1. scandium aluminum nitride ScAl7N8 [#8], Au_Sc, an ordered alloy: HSE06 nearest-neighbour distance dNN of Au (neighbour: N), charge -1 2.09 Å, gold displacement from the lattice site in the -1 charge state 0.32 Å, nearest-neighbour distance dNN of Au (neighbour: N), charge -2 2.15 Å, gold displacement from the lattice site in the -2 charge state 0.34 Å